We ran rev-vdW-DF2 on Ag2 F8 P1 (#12) and found that its P-site bond length averaged over the 6 nearest neighbours is 1.636 Å.